Q: What does r²SCAN+rVV10 give for a free-standing (001) film of 6 cation layers cut from monoclinic (P21/c) HfO2 (2×1 cell, bare, doped with 1 Mg for Hf and 1 O vacancy per 53 Å² cell, dopants in the second cation layer) (remark: this method missed its lab check)?
A: The magnesium segregation energy relative to the mid-slab position, negative values favorable is -0.998 eV per Mg.